Formula	Space group	Theory	Shear modulus μ [GPa]	E-modulus [GPa]
rhombohedral Ca$_{2}$AsI	No. 166	r2SCAN	22	53
YNbSi	P4/nmm	PBEsol	34	94
monoclinic Th$_{5}$Pd$_{2}$	No. 15	r2SCAN	21	57
hexagonal ordered Hf$_{0.375}$Zr$_{0.625}$N	No. 187	r2SCAN	174	429
Tb4Fe29Si5	C2/m	r2SCAN	52	136
rhombohedral Sc$_{2}$Fe$_{3}$Ir	No. 166	r2SCAN	79	200
monoclinic Nb$_{2}$PdS$_{6}$	No. 12	r2SCAN+rVV10	27	68
hexagonal NbCrSi	No. 189	PBEsol	127	320
Fe4Ni	R-3m	r2SCAN	83	216
Rb2Pd3Se4	Fddd	r2SCAN+rVV10	11	29
tetragonal CaMg$_{2}$F$_{6}$	No. 136	r2SCAN	41	106
La2ZnO4	P42/ncm	r2SCAN	52	138
orthorhombic Sc$_{6}$MgNi$_{2}$	No. 71	r2SCAN	20	55
hexagonal LuAl$_{3}$C$_{3}$	No. 194	r2SCAN	152	353
trigonal Ti$_{3}$NbIn$_{2}$N$_{2}$	No. 156	r2SCAN	87	220
rhombohedral Pt$_{3}$Cd$_{2}$In$_{2}$	No. 166	r2SCAN	40	109
trigonal Sc$_{2}$S	No. 164	r2SCAN	48	119
orthorhombic TiGeO$_{4}$	No. 65	r2SCAN+rVV10	133	339
orthorhombic Ti$_{3}$Sn$_{7}$O$_{20}$	No. 38	r2SCAN	95	246
monoclinic CuV(PO$_{4}$)$_{2}$	No. 11	r2SCAN+U	44	104
SrC6	P63/mmc	r2SCAN	97	238
Pd4AuB	C2/m	r2SCAN	41	112
rhombohedral Sc$_{5}$SbSe$_{4}$	No. 166	r2SCAN+rVV10	48	120
A15 Ta$_{3}$Sn	-	r2SCAN	39	110
Y4ZnGa3	Imm2	r2SCAN	43	107
orthorhombic Y$_{4}$Ga$_{2}$O	No. 64	r2SCAN	46	116
monoclinic AgMgInSe$_{3}$	No. 8	r2SCAN+rVV10	13	37
Y2AlTe	Cmcm	r2SCAN+rVV10	41	101
cubic Mg$_{6}$FeO$_{8}$	No. 225	r2SCAN	104	253
triclinic P$_{4}$O$_{7}$S	No. 2	r2SCAN+rVV10	7	19
tetragonal Sr$_{7}$Bi$_{3}$O$_{2}$	No. 139	r2SCAN	20	51
monoclinic Ba$_{3}$Si$_{2}$As$_{4}$	No. 15	r2SCAN+rVV10	26	64